Computed values

An O atom (of a hydroxyl; neighbours Zn at 2.12 Å (which has 3 O), In at 2.18 Å (5 O), In at 2.32 Å (5 O); H at 0.967 Å; 0.97 Å from the defect) at interstitial H (charge -1; as a hydroxyl; nearest metals In at 2.5 Å, Zn at 2.6 Å, In at 2.8 Å, Zn at 2.8 Å and Zn at 2.8 Å) in low-density amorphous InGaZnO$_4$ (4.75 g/cm³) was studied in HSE06 on r²SCAN geometries (remark: such values missed their lab check; a learned potential made the glass; metals trap two of the electrons, and in HSE06 such forms are almost never as stable as charge +1; includes a lasting rearrangement of the glass), where its quadrupole coupling C_Q of ¹⁷O equals -6.41 MHz and its field-gradient asymmetry η equals 0.18.